Computed values

* isolated neutral Fe–Os diatomic system, lowest state identified, spin-unrestricted SCF: scalar-relativistic MP2 (remark: unlike r2SCAN's) number of unpaired electrons (nα − nβ) at r = 1.1 Å 4, number of unpaired electrons (nα − nβ) at r = 1.2 Å 4
* β-Si3N4(0001) with mixed NH2 (6.0 per nm²) and NH (6.0 per nm²) termination, reaction N-AlMe2* + NH3 + NH3 → N-AlMe(NH2)* + CH4 + NH3 (co-reactant's ligand exchange; following N-H* + AlMe3 → N-AlMe2* + CH4; the grafted Al is bonded to one N and two NH2 of the surface), surface supercell of 1.50 nm²: transition-state theory on ωB97M-V//r2SCAN+rVV10 (remark: r2SCAN+rVV10 missed its lab check on barriers) common logarithm of the rate constant in s⁻¹ for the adsorbed reactant to cross the barrier at 100 °C -12.7, common logarithm of the rate constant in s⁻¹ for the adsorbed reactant to cross the barrier at 200 °C -7.7, common logarithm of the rate constant in s⁻¹ for the adsorbed reactant to cross the barrier at 300 °C -4.4, common logarithm of the rate constant in s⁻¹ for the adsorbed reactant to cross the barrier at 400 °C -2.1
* oxygen vacancy in amorphous indium–gallium–zinc oxide (In:Ga:Zn atomic ratio 1:3:2): HISS (remark: a learned potential made the glass; leaves out levels buried in the valence band) σ of the occupied KS defect level over sites, charge 0 0.32 eV
* gas-phase dissociative electron attachment e⁻ + Zr(NMe2)2(OH)2 → Zr(NMe2)2(OH) + OH⁻: ωB97M-V//ωB97X-D3(BJ) (remark: not checked against measurements) minimum energy thermochemically required for the reaction at 0 K 3.74 eV
* bare rutile SnO2(110), ordered monolayer of the thiol C4H10S (R-SH → RS* + H*, R = butyl, H* on a surface anion): optB88-vdW on rev-vdW-DF2 geometries (remark: not checked against measurements; sensitive to the slab's thickness; a small difference, which magnifies errors; at one density or more, the slab's gap closes, so charge may pass between its sides) ΔE per added molecule (3.11 → 4.66 molecules/nm², ΔE < 0 favorable) -0.7 eV
* F in place of one Al atom 5.8 Å below the Al-terminated RuAl(100) surface: rev-vdW-DF2 z(F) − z(top atoms of clean surface) -5.33 Å, displacement Δr of F from its nominal lattice site 0.46 Å, distance between F and the closest Ru atom 2.29 Å, distance between F and the closest Al atom 2.60 Å, Bader charge on F -0.66 e, largest host-lattice atomic displacement u_max 0.09 Å
* wurtzite aluminum nitride in P6_3mc, Ge incorporated on the N sublattice, overall spin moment 3 μB when the defect charge is +2, 2 μB when it is +1: DFT-r2SCAN (remark: such values missed their lab check) spectral width of the emission at T = 0 K (e⁻ capture, initial q = +2) 0.49 eV
* ion-pair production in the gas phase (e + NiOCl → NiCl⁺ + O⁻ + e): B2GP-PLYP-D3(BJ)//ωB97X-D3(BJ) (remark: not checked against measurements) minimum energy thermochemically required for the reaction at 0 K 10.94 eV
* reaction AlH(N(CH3)2)2* → Al(N(CH3)2)2* + H* on Al-terminated γ-TiAl(110): r2SCAN+rVV10//rev-vdW-DF2 (remark: this method puts whole depositions too far uphill; the slab's lower magnetic state isn't used) ΔE of reaction with adsorbates at infinite separation -0.36 eV
* S on the Al site at the coincidence interface between NiAl(110) and Ta-terminated TaN(0001) in the WC structure, areal solute density 1/1.51 nm⁻², commensurate 13:20 surface cells, θ = 16.1°, ε(TaN) = 1.5%, -0.6%: RPBE (remark: the same calculation in r2SCAN missed its lab check; an idealized interface, with no sites tried inside the TaN; the conductor would break within itself first) change in Griffith work of interfacial separation per solute atom (Rice-Wang, negative if embrittling), solute on the NiAl fracture surface -0.31 eV
* second intermediate in the aqueous cleavage of the Si-O bond of Si(OH)-O at a corner of the prism Si6O9, on the edge between its two triangles, whose other corners bear H (a cluster model of SiO2) by water (helped by H3PO4), 3 further explicit waters, etchant at 1 mol/L, associative path; at this point: adduct: B3LYP-D4/C-PCM Si–O distance to the leaving group 1.675 Å
* P42/nmc-phase HfO2 with 12.5% La and 6.25% Ge cation substitution, compensated by vacancies on 3.12% of the O sites, zero stress, one Hf26La4Ge2O62 special quasirandom structure (SQS): DFT-r2SCAN (remark: not checked against measurements; the tetragonal cell is distorted, and is tetragonal only on average) pseudocubic lattice parameter, shortest axis 5.146 Å, intermediate axis length of the pseudocubic unit cell 5.158 Å, pseudocubic long-axis length 5.197 Å
* gas-phase dissociative ionization e⁻ + InMe(OH)2 → InMe(OH)⁺ + OH + 2 e⁻: r2SCAN-D4//ωB97X-D3(BJ) (remark: not checked against measurements) minimum energy thermochemically required for the reaction at 0 K 10.33 eV
* the reaction SiHI2* → SiI2* + H* on Si-terminated Mo3Si(110): r2SCAN+rVV10//rev-vdW-DF2 (remark: not checked against measurements) ΔE of reaction with adsorbates at infinite separation 0.27 eV
* wurtzite InN in P63mc, Mg on In's site, charge -1: DFT-r2SCAN on-site IFC of Mg (softest axis) 9.6 eV/Å², on-site force constant of Mg along the intermediate principal axis 10.2 eV/Å², on-site IFC of Mg (stiffest axis) 10.2 eV/Å²
* surface reaction Al(CH3CH(CH2)CH3)(CH2CHCH2)(ads) → Al(CH2CHCH2)(ads) + CH3CH(CH2)CH3(ads) on IrAl(110), Al/Ir-terminated: RPBE//rev-vdW-DF2 intrinsic activation energy of the surface step, from the adsorbed reactant 1.14 eV